First-principles data

| Formula | Symmetry | System | Theory | Result |
|---|---|---|---|---|
| As3Cd2CsMg2 | Pmmm, No. 47 | - | PBEsol | hole effective mass mh* harmonically averaged over directions 0.196 m0; G_VRH 18.71 GPa; modulus of elasticity (Hill average) 46.47 GPa; energy relative to the P-4m2 phase 0.17 meV atom⁻¹; ν_VRH 0.242 |
| ordered CuTlSi0.5Ge0.5Se4 | C2, No. 5 | lattice parameters set to Cu2In2SiGeSe8 values | r2SCAN | hole effective mass mh* harmonically averaged over directions 0.249 m0 |